CuTaTi (100) surface (P4/nmm, #129), slab thickness = 6.4 Å / r2SCAN+D3(BJ) / γ_surf: 2.85 J/m2
Pd4Si4Sr (101) surface (I4/m, #87), slab thickness = 8.0 Å / HSE06 (remark: doubtful: it includes the strain energy of another functional's geometry) / γ_surf: 1.32 J/m2
AlTi2 (10-10) surface (P-62m, #189), slab thickness = 8.7 Å / r2SCAN+D3(BJ)-ATM / γ_surf: 2.11 J/m2
AlCu2Ta (110) surface (P4mm, #99), slab thickness = 4.0 Å / WC (remark: doubtful: it includes the strain energy of another functional's geometry) / γ_surf: 2.21 J/m2
H2Ra2Te (101) surface (I4/mmm, #139), slab thickness = 12.7 Å / HSEsol (remark: doubtful: it includes the strain energy of another functional's geometry) / γ_surf: 0.48 J/m2
BeCdSe2 (010) surface (Pmc21, #26), slab thickness = 7.0 Å / SevenNet-l3i5 (machine-learned potential) / γ_surf: 0.33 J/m2
Ru5Pt4 (I4/mmm), (100) surface, 8.1 Å film / HSE06 (remark: doubtful: it includes the strain energy of another functional's geometry) / γ_surf: 2.86 J/m2
ordered Hf0.5Ti0.5Ge2 (110) surface (C2/m, #12), slab thickness = 5.9 Å / PBEsol / γ_surf: 1.28 J/m2
AgAl3Co2 (110) surface (P4/mmm, #123), slab thickness = 8.0 Å / r2SCAN (remark: doubtful: it includes the strain energy of another functional's geometry) / γ_surf: 1.85 J/m2
LaOH (R-3m), (11-20) surface, 8.0 Å film / MACE-MPA-0 (machine-learned potential) / γ_surf: 0.86 J/m2
Ni3Ta (0001) surface (R-3m, #166), slab thickness = 6.4 Å / HSE06 (remark: doubtful: it includes the strain energy of another functional's geometry) / γ_surf: 2.43 J/m2
Al3GaPSb3 (11-20) surface (R3m, #160), slab thickness = 6.4 Å / r2SCAN / γ_surf: 0.64 J/m2
BiHfZr (010) surface (Pnma, #62), slab thickness = 7.8 Å / BLYP (remark: doubtful: it includes the strain energy of another functional's geometry) / γ_surf: 1.01 J/m2
Ag3Al2Au3 (10-10) surface (P-62m, #189), slab thickness = 12.5 Å / MS-PBEl (remark: doubtful: it includes the strain energy of another functional's geometry) / γ_surf: 1.14 J/m2
Rh4Sc5Sn (110) surface (P4/mmm, #123), slab thickness = 4.4 Å / r2SCAN / γ_surf: 1.43 J/m2
CaPt2Y (110) surface (P4/mmm, #123), slab thickness = 9.8 Å / r2SCAN / γ_surf: 1.01 J/m2
MgCeSn2 (I-42m), (100) surface, 8.2 Å film / MACE-MPA-0 (machine-learned potential) / γ_surf: 0.64 J/m2
Al5CoIr4 (110) surface (P4/mmm, #123), slab thickness = 8.4 Å / PBEsol / γ_surf: 2.25 J/m2
Al4MgY (100) surface (Immm, #71), slab thickness = 6.7 Å / r2SCAN / γ_surf: 1.15 J/m2
K2MnI5 (I4mm), (100) surface, 4.2 Å film / TM (remark: doubtful: it includes the strain energy of another functional's geometry) / γ_surf: 0.13 J/m2
ZrTaC2 (Pmmn), (010) surface, 9.1 Å film / mBEEF / γ_surf: 1.28 J/m2
Hf3Mg5 (110) surface (P4/mmm, #123), slab thickness = 8.8 Å / PET-OMat-S (machine-learned potential) / γ_surf: 1.09 J/m2
Al4CuNiRu2 (100) surface (I4mm, #107), slab thickness = 4.0 Å / HSE06 (remark: doubtful: it includes the strain energy of another functional's geometry) / γ_surf: 2.12 J/m2
Co4GaMn3 (100) surface (I4/mmm, #139), slab thickness = 9.9 Å / r2SCAN / γ_surf: 2.22 J/m2
CuInY4 (010) surface (P21/m, #11), slab thickness = 13.9 Å / SCAN+rVV10 (remark: doubtful: it includes the strain energy of another functional's geometry) / γ_surf: 1.29 J/m2
Nb2Ta9 (001) surface (C2/m, #12), slab thickness = 10.9 Å / PET-OMAD-S (machine-learned potential) / γ_surf: 2.83 J/m2
rhombohedral N3Na (10-10) surface, slab thickness = 6.3 Å / r2SCAN / γ_surf: 0.40 J/m2
BaCaPt (100) surface (P4/nmm, #129), slab thickness = 9.4 Å / r2SCAN / γ_surf: 0.42 J/m2
AgO2Tl (11-20) surface (R-3m, #166), slab thickness = 5.1 Å / PET-OMAD-S (machine-learned potential) / γ_surf: 0.58 J/m2
Ag2GeHgSe3Te (010) surface (Cm, #8), slab thickness = 8.4 Å / MS0 (remark: doubtful: it includes the strain energy of another functional's geometry) / γ_surf: 0.22 J/m2
AgCuAu2Sn2 (Immm), (001) surface, 13.5 Å film / PBEsol / γ_surf: 0.77 J/m2
Fe2Pt3 (100) surface (Fdd2, #43), slab thickness = 4.6 Å / MEAM (force field) / γ_surf: 2.07 J/m2